[TM] TiCoGe in P-62m: average volume per atom = 13.4 A^3/atom
[HISS] Mg2CoAl in P6_3/mmc: DOS within ~0.2 eV of E_F = 0.526 states/eV per atom
[PBEsol] Pd6In2SnSb in P-6m2: ΔE_f = -0.43 eV atom⁻¹
[r²SCAN] Sr3MoO6 in C2/m, -2.25% uniaxial strain along [010], other dimensions held: calculated minimum direct energy gap = 2.850 eV
[mBEEF] NaCuHgSiS4 in I-4: average volume per atom = 21.6 A^3/atom
[PBEsol] Cu2ZnGeS2Te2 in C2, ε_biax = +2.4% in the (001) plane: strain energy = 8.027 meV per atom, ⟨σ_∥⟩ (tension positive) = 2.358 GPa
[r²SCAN+rVV10] ZrTaMo2S8 in Pmm2, +2% biaxial strain in the (010) plane: average volume per atom = 20.1 A^3/atom
[LDA] SnCdGe2As4 in P1: DOS within ~0.4 eV of E_F = 0.227 states/eV per atom